Computed values

Compound, Symmetry, System, Functional, Remark, Result
LiCrSe2, -, "(11-20) film, about 7 Å thick ({110} on the underlying cubic axes), with Na for the outermost Li", WC, -, theoretical band gap 0.00 eV
monoclinic Al₅Co₂Ti₄, P2/m, -, r²SCAN, -, E_f -0.41 eV atom⁻¹
cubic Rh₇V, Fm3̄m, "neutral Rh vacancy (Vac_Rh) (next to 10 Rh and 2 V), Rh-rich limit, 32-atom supercell", r²SCAN, doubtful, defect formation energy 2.18 eV
Li4CuNCl2, Immm, -, GGA-PBEsol, without LO-TO splitting, highest-frequency Γ mode without LO–TO splitting 818 1/cm
Hf3ZrMn4Rh4Ge4, P-43m, -, r²SCAN+rVV10, doubtful: it includes the strain energy of another functional's geometry, alloy formation enthalpy from the F4̄3m parent compounds ZrMnRhGe and HfMnRhGe -0.200 meV atom⁻¹
monoclinic Ti₆N₅(110) surface, C2/m, thickness t = 12.8 Å, HISS, -, theoretical band gap 0.00 eV
rhombohedral Ir₃Sc₄, R3̄m, "Nb atom occupying a Sc lattice site (Nb_Sc) (7-fold site), sublattice concentration 1/16", HSE, -, density of states within about 0.4 eV of the Fermi energy 0.427 states/eV per atom
rhombohedral ZnLaPS(112̄0) surface, R3̄m, thickness t = 4.3 Å, r²SCAN+SOC, doubtful: it includes the strain energy of another functional's geometry, surface energy σ 0.51 J/m2
orthorhombic CrTi₂CN₂(010) surface, Immm, thickness t = 8.3 Å, HISS, -, theoretical band gap 0.00 eV
orthorhombic Sn₄PdRhCa₂, Amm2, "neutral antisite Ca on the Rh sublattice (Ca_Rh), 32 atoms per supercell", optB88-vdW, -, density of states within about 0.4 eV of the Fermi energy 0.420 states/eV per atom
monoclinic SnTi₂ZrS₈, P2/m, "neutral antisite Sn on the Ti sublattice (Sn_Ti) (site 2 of 2), 24 atoms per supercell", N12-SX, -, theoretical widest band gap in the vicinity of the Fermi level 0.510 eV; theoretical gap between the highest occupied and lowest unoccupied levels 0.510 eV
CuGeAsS, R3m, -, GGA-PBEsol, without LO-TO splitting, highest-frequency Γ mode without LO–TO splitting 364 1/cm
rhombohedral La₂SbSe(112̄0) surface, R3̄m, thickness t = 11.1 Å, r²SCAN, -, density of states within about 0.2 eV of the Fermi energy 0.527 states/eV per atom
D022 NbPd3, I4/mmm, "Li substituting for Pd (site 1 of 2), 3.7% Li", r²SCAN+SOC, -, density of states within about 0.4 eV of the Fermi energy 0.486 states/eV per atom
orthorhombic Fe₂CuS₃(010) surface, Pnma, thickness t = 9.6 Å, DFT-LDA, -, E_vac − EF 5.12 eV
tetragonal Fe₄ZrSi₂, P4₂/mnm, -, DFT-LDA, -, magnetic moment per atom 0.51 μB per atom
triclinic Cd₄Mg₃S₄Se₃, P1, -, HSE, -, theoretical widest band gap in the vicinity of the Fermi level 2.502 eV; theoretical gap between the highest occupied and lowest unoccupied levels 2.502 eV
monoclinic HfPd₃Co₃Ge₄, Pm, -, rMS-RPBEl, doubtful: it includes the strain energy of another functional's geometry, E_f -0.42 eV atom⁻¹
AgZr₂Sc₆, -, "slab cut parallel to the (101̄0) plane, ≈15-Å-thick layer with the outermost Sc substituted by Lu, indices in the ordered crystal's lattice basis", HSE, -, density of states within about 0.2 eV of the Fermi energy 1.052 states/eV per atom
orthorhombic CrCoAs₂(100) surface, Pmn2₁, thickness t = 5.2 Å, r²SCAN+rVV10, doubtful: it includes the strain energy of another functional's geometry, surface energy σ 1.60 J/m2
monoclinic Pd₆MnV₂(001) surface, C2/m, thickness t = 7.7 Å, TM, -, magnetic moment per atom 0.83 μB per atom
tetragonal WCo₂Si₃, P4̄m2, -, HSE, -, theoretical widest band gap in the vicinity of the Fermi level 0.601 eV; theoretical gap between the highest occupied and lowest unoccupied levels 0.601 eV
orthorhombic CdPb₄S₅(100) surface, Immm, thickness t = 8.2 Å, GGA-PBEsol, "doubtful: the cells may differ in a second way, such as a distortion that only some of them made, so their differences needn't come from the stated change", CBM depth below vacuum 3.50 eV
monoclinic Al₃Rh₇, C2/m, -, PET-MAD-S 1.6 (machine-learned potential), -, min. optical phonon freq. at Γ (imag. as negative) 96.58 1/cm